formula  symmetry  theory  net spin moment [μB per atom]
Ti3BN  Pmn21  DFT (r2SCAN)  0.00